Calculated properties

NiRh3Mg4 (space group R-3m), zinc-on-magnesium substitution (next to 3 Ni and 5 Rh), 1 in 16
functional: AM05
density of states N(E) averaged over approximately EF ± 0.4 eV: 0.643 states/eV per atom

InRhLa4(001) surface (space group C2/c), 8.4 Å film
functional: r²SCAN
mean NN distance: 2.895 Å
geometric slab thickness excluding atomic radii: 7.657 Å
smallest interatomic separation: 2.686 Å

Sc3Ni2Ga (space group P4/mmm), (110) surface, 9.0 Å film
functional: HSE06
density of states N(E) averaged over approximately EF ± 0.2 eV: 0.531 states/eV per atom

Ti2WNi (space group Fm-3m), Mo substituting for Ti, 1 in 16
functional: HISS
density of states N(E) averaged over approximately EF ± 0.4 eV: 0.469 states/eV per atom

BaNiO3 (space group P63mc), W substituting for Ni, 1 in 6
functional: HSE06
calculated max. energy gap near EF: 2.431 eV
calculated energy gap between occupied and unoccupied states: 2.431 eV
net spin magnetisation per cell: 2 Bohr magnetons
largest single-site spin moment (m_max): 1.622 Bohr magnetons

Fe9ZrHf2 (space group R-3m)
functional: r²SCAN
density of states N(E) averaged over approximately EF ± 0.4 eV: 0.502 states/eV per atom
electron spin polarization in an energy window around EF: -14.09 %
largest single-site spin moment (m_max): 2.424 Bohr magnetons

CsGeTaS5(100) surface (space group P-1), 13.2 Å film
functional: HSE06
mean NN distance: 2.392 Å
geometric slab thickness excluding atomic radii: 12.17 Å
smallest interatomic separation: 2.194 Å

In3N2P (space group P1), germanium-on-nitrogen substitution (site 3 of 4), 1 in 8
functional: r2SCAN0
remark: doubtful
net spin magnetisation per cell: 0.500 Bohr magnetons
largest single-site spin moment (m_max): 0.279 Bohr magnetons

Al2FeLiO6(010) surface (space group C2/m), 4.2 Å film
functional: PBEsol
remark: not the ground state
surface formation energy: 1.65 J/m2

MoTa(110) surface (space group P4mm), 6.8 Å film
functional: HSE06
work function: 4.73 eV

Pd5Pt5Fe2 (space group C2/m)
functional: LDA
density of states N(E) averaged over approximately EF ± 0.4 eV: 1.004 states/eV per atom
electron spin polarization in an energy window around EF: -10.73 %
largest single-site spin moment (m_max): 3.199 Bohr magnetons

ZrBrCl (space group P21/m)
functional: r2SCAN+D3(BJ)
remark: doubtful
electron effective mass m*: 0.65 mₑ

SrO3(010) surface (space group Aea2), 12.9 Å film
functional: EV93
electron affinity: 1.49 eV

Au4Nb(001) surface (space group I4/mmm), 10.2 Å film
functional: PBEsol
density of states N(E) averaged over approximately EF ± 0.2 eV: 0.463 states/eV per atom

NiPdCaP2, (100) thin film, about 8 Å thick, with Sr for the outermost Ca
functional: PBEsol
mean NN distance: 2.402 Å
distance between the outermost atomic planes: 6.362 Å
shortest interatomic distance between a substituted site and the remainder of the film: 3.104 Å

Sr2Ag (space group C2/m), (110) surface, 12.0 Å film
functional: rev-vdW-DF2
work function: 2.52 eV

Sc3C2Sb (space group P63/mmc)
functional: MS-B86bl
remark: doubtful: the average over energy may be far from the value at the Fermi level itself, and can even change the other way
density of states N(E) averaged over approximately EF ± 0.4 eV: 0.519 states/eV per atom

NbSn2S6, sheet
functional: r²SCAN
work function: 6.14 eV

GaCu6Ge (space group Pmm2)
functional: optB88-vdW
density of states N(E) averaged over approximately EF ± 0.4 eV: 0.294 states/eV per atom

GaAuMg6(100) surface (space group I4/mmm), 7.4 Å film
functional: PBEsol
work function: 3.88 eV

Zn3MgSSe3(010) surface (space group Cm), 4.0 Å film
functional: LDA
remark: doubtful: it includes the strain energy of another functional's geometry
surface formation energy: 0.51 J/m2

Rh3In (space group Pmmn)
functional: HSE06
calculated band-gap energy: 0.00 eV

YGe (space group Pnma)
functional: LDA
density of states N(E) averaged over approximately EF ± 0.4 eV: 0.500 states/eV per atom

LiSrP (space group P63/mmc), (11-20) surface, 4.3 Å film
functional: TASK
electron affinity: 0.45 eV